First-principles data

monoclinic Br1 Cl1 K1 (C2/m) was studied in r2SCAN+rVV10, where its gap slope with pressure equals 36.3 meV/GPa, its computed gap slope with log volume equals -0.54 eV, its computed least direct gap slope with log volume equals -0.54 eV and its hydrostatic bulk modulus equals 14.8 GPa.